DFT results

We ran HSE06 hybrid DFT on In adatom on a freestanding 2H-MoSe2 monolayer (remark: may be a broken-symmetry spin state; such sites, shapes and spins missed their lab check) and found that its net magnetic moment from spin at q = -1 is 0.0 Bohr magnetons.

When P migration by the interstitial mechanism in CuAu-I ordered InGaAs2 in P-4m2 (an ordered alloy, path: the lowest for long-range travel within one plane, charge +1) is calculated with HSE06 hybrid DFT (remark: not checked against measurements), the migration energy ΔE_m is 0.85 eV.

We ran rev-vdW-DF2 on the reaction Ti(NH)* → TiN* + H* on N/Ti-terminated TiN(100) (remark: the barrier may be too low, as DFT didn't follow the whole path) and found that its stretched N-H bond length in the TS geometry (bond breaking) is 1.45 angstrom, its ν_imag of the transition state (magnitude, slab frozen) is 1241 1/cm, its net Bader charge of the adsorbate at the transition state is -0.13 e and its zero-point energy correction to the forward activation energy is -0.08 eV.

When a Zn atom (bonded to 4 O; 3.45 Å from the defect) at interstitial H (charge -1; as H on metal; nearest metals Zn at 1.7 Å, In at 1.7 Å, Zn at 2.5 Å, In at 3.1 Å and In at 3.3 Å) in amorphous In-Ga-Zn oxide (In:Ga:Zn = 5:1:3) is calculated with HSE06 on r2SCAN geometries (remark: such values missed their lab check; a learned potential made the glass; usually not the lowest form at this charge; the sign means little, as η is near 1), the nuclear quadrupole coupling constant C_Q of ⁶⁷Zn is -10.7 MHz.

We ran rev-vdW-DF2//r2SCAN+rVV10 on the etch step *RuO + *F → RuOF(g) (the Ru is an adatom, and takes F from the terrace) on (0001) surface of ruthenium carrying 8.9 F per nm² on the terrace (lateral cell area of 1.01 nm²) (remark: not checked against measurements; its electronic state is in doubt; the initial surface has a lower form; the open-shell product is less sure) and found that its ΔE_rxn (to separated products) is 3.17 eV.

We ran rev-vdW-DF2 on Ta(NH2)Cp(CO) adsorbed on N-terminated ε-TaN(10-11) and found that its smallest bond length between Ta of the adsorbate and N of the surface is 2.09 angstrom, its shortest bond between an Ta atom of the adsorbate and an Ta atom of the surface is 2.90 angstrom, its smallest bond length between C of the adsorbate and Ta of the surface is 2.23 angstrom, its smallest bond length between O of the adsorbate and Ta of the surface is 2.05 angstrom, its smallest bond length between N of the adsorbate and Ta of the surface is 2.16 angstrom and its maximum Ta–C bond distance in the adsorbate is 2.46 angstrom.

When Al0.75Sc0.25N:As (wurtzite, 4.17% of anion sites substituted) (0 GPa, Al36Sc12N46As2 quasirandom supercell, single configuration, one polar domain) is calculated with DFT-LDA (remark: not checked against measurements), the second-order elastic constant C11 is 310 GPa, the second-order elastic constant C12 is 149 GPa, the second-order elastic constant C13 is 123 GPa, the second-order elastic constant C33 is 252 GPa and the second-order elastic constant C44 is 93 GPa.

When F at the Σ13 (431)[-111] symmetric tilt grain boundary in bcc Mo (one solute atom per 1.01 nm²) is calculated with r2SCAN meta-GGA (remark: only its sign was checked against measurements), the Rice-Wang strengthening energy per solute atom (positive = strengthening, negative = embrittling), solute in its most stable site on either fracture surface is -3.56 eV and the change in ideal work of separation per area, solute in its most stable free-surface site on either side is -0.56 J/m².

When a N_i center in β-Si3N4 (total magnetic moment 0 μB for q = -1 and 1 μB for q = -2, metastable configuration at q = -1) is calculated with DD-r2SCAN (remark: one charge is never the lowest (negative U); from an extrapolated curve; such barriers missed their lab check, and real ones can be far lower), the E_b,n (classical, CC diagram, q = -1 before capture) is 0.24 eV, the E_b (Marcus), electron capture, q = -1 is 0.10 eV and the E_b (Marcus), hole capture, q = -2 is 0.13 eV.

When a t-Hf0.5Zr0.5O2 (001) slab in vacuum (P42/nmc, 6 cation layers) (Miller indices referred to a 3.6 × 3.6 × 5.2 Å cell, alternating Hf and Zr planes, 2 H2O adsorbed per 26 Å² cell on each surface) is calculated with one-shot HSE06 on r2SCAN+rVV10 orbitals and geometries (remark: not checked against measurements; it may have no barrier to the lower form; sensitive to the arrangement of H; only metastable; the k-mesh can miss a band edge), the E_ea relative to the bulk conduction-band edge (mean of both sides) is 1.28 eV.

When the band of the umbrella of SiH3 bonded to Ge (2 modes per cell) at the reacting site after the step Si2H6(g) → SiH3* + SiH3* (at the two atoms of one dimer (bare Ge and bare Ge)) on (001) face of silicon (2×1 structure, rest of the surface covered with H) (lateral cell size 2.4 nm²) is calculated with rev-vdW-DF2 (remark: the product may have lower forms), the intensity-weighted band center in the harmonic approximation is 823 1/cm.

When ZB AlN containing 8.33% magnesium and 8.33% hafnium (cation basis) (fully relaxed Al40Mg4Hf4N48 supercell, one special quasi-random structure) is calculated with r2SCAN meta-GGA (remark: not checked against measurements), the lattice parameter a is 4.445 angstrom.